Simulation summary

The reaction Hf(MeCp)2Me(OMe) → Hf(MeCp)2(OMe)* + Me* (Hf(MeCp)2Me(OMe) = methoxo(methyl)bis(methylcyclopentadienyl)hafnium) at a full inhibitor layer of 3-hexyne (bound by hexyne → C6H9* + ½ H2; 3.2 per nm²), less one molecule per cell, on Ru(0001) (clean surface) (1.57 nm² surface unit cell) was studied in rev-vdW-DF2//r2SCAN+rVV10 (remark: not checked against measurements; a product has no bond to the surface, and might desorb), where its reaction energy (from the separated reactants to the adsorbed products) equals 0.27 eV.